First-principles data

According to r²SCAN, SrSi4O9 (space group P2_1) has a net magnetic moment μ of 0.00 Bohr magnetons per atom.
At the vdW-DF-cx level, orthorhombic germanium(II) selenide shows a net magnetic moment μ of 0.00 Bohr magnetons per atom.
According to r²SCAN+rVV10, Ca5Sn2As6 (space group Pbam) has a net magnetic moment μ of 0.00 Bohr magnetons per atom.
According to r²SCAN, ZnAlPS (space group Pca21) has a net magnetic moment μ of 0.00 Bohr magnetons per atom.
According to r²SCAN+rVV10, BaTe3 (barium tritelluride) (space group P-42_1m) has a net magnetic moment μ of 0.00 Bohr magnetons per atom.
At the r²SCAN+rVV10 level, ZrCuKSe3 (space group Cmcm) shows a net magnetic moment μ of 0.00 Bohr magnetons per atom.
According to r²SCAN+U, NiAl4GeO9 (space group P-1) has a net magnetic moment μ of 0.00 Bohr magnetons per atom.
According to r²SCAN+rVV10, CrGdAs30Te16Se32 (space group Cm) (remark: the magnetic order is undecided) has a net magnetic moment μ of 0.12 Bohr magnetons per atom.
According to r²SCAN, Al2SrLi2O2N2 (space group P4_2/m) has a net magnetic moment μ of 0.00 Bohr magnetons per atom.
At the r²SCAN level, Sr4Ti3GeO12 (space group R-3m) shows a net magnetic moment μ of 0.00 Bohr magnetons per atom.
At the r²SCANh level, Be8Zn3GeTe12 (space group P1) shows a net magnetic moment μ of 0.00 Bohr magnetons per atom.
At the r²SCAN level, TaMo4C5 (space group P63/mmc) shows a net magnetic moment μ of 0.00 Bohr magnetons per atom.
At the GGA-PBEsol level, Sr2Cu(AsO4)2 (space group C2/m) shows a net magnetic moment μ of 0.00 Bohr magnetons per atom.
At the r²SCAN level, Sn2HfBa3O9 (space group P4/mmm) shows a net magnetic moment μ of 0.00 Bohr magnetons per atom.
At the r²SCAN level, SnMg4Ge11Se24 (space group P312) shows a net magnetic moment μ of 0.00 Bohr magnetons per atom.
At the r²SCAN level, ordered Hf0.5Ti0.5Ir3 (space group Fm-3m) shows a net magnetic moment μ of 0.00 Bohr magnetons per atom.
According to r²SCAN, Bi2Ga6Rh8Ba (space group P4/mmm) has a net magnetic moment μ of 0.00 Bohr magnetons per atom.
At the HSE level, BeZnCuSi4BN8 (space group Pmn2_1) shows a net magnetic moment μ of 0.00 Bohr magnetons per atom.
At the r²SCAN level, BaSrCa4Ru8Si8 (space group P4mm) shows a net magnetic moment μ of 0.00 Bohr magnetons per atom.
According to r²SCAN, RhLaGe3 (space group Pm-3n) has a net magnetic moment μ of 0.00 Bohr magnetons per atom.
According to r²SCANh, HfMgGe3O9 (space group R-3) has a net magnetic moment μ of 0.00 Bohr magnetons per atom.
According to r²SCAN+rVV10, In2La5K2Te6 (space group P-3m1) has a net magnetic moment μ of 0.00 Bohr magnetons per atom.
According to r²SCAN, TaHfLuN4 (space group Pnma) has a net magnetic moment μ of 0.00 Bohr magnetons per atom.
At the GGA-PBEsol level, Sc7Zr11HgB34Bi (space group P3m1) shows a net magnetic moment μ of 0.00 Bohr magnetons per atom.
At the r²SCAN+rVV10 level, Sn5O8 (space group P2_1/c) shows a net magnetic moment μ of 0.00 Bohr magnetons per atom.
According to r²SCAN+rVV10, Y2Se3 (diyttrium triselenide) (space group Immm) has a net magnetic moment μ of 0.00 Bohr magnetons per atom.
According to r²SCAN, Ca2Sn (dicalcium stannide) (space group Pnma) has a net magnetic moment μ of 0.00 Bohr magnetons per atom.
At the r²SCAN+rVV10 level, Cr8GaTe16 (space group P-4m2) shows a net magnetic moment μ of 0.85 Bohr magnetons per atom.
According to r²SCAN, Zr4SiCN4 (space group P6_3mc) has a net magnetic moment μ of 0.00 Bohr magnetons per atom.
At the r²SCAN level, TiGaScZnO6 (space group P2_1/m) shows a net magnetic moment μ of 0.00 Bohr magnetons per atom.
According to r²SCAN, V6Ni20ZnGa (space group P21/m) has a net magnetic moment μ of 0.00 Bohr magnetons per atom.
According to r²SCAN, Ta10Mg21N30 (space group P1) has a net magnetic moment μ of 0.00 Bohr magnetons per atom.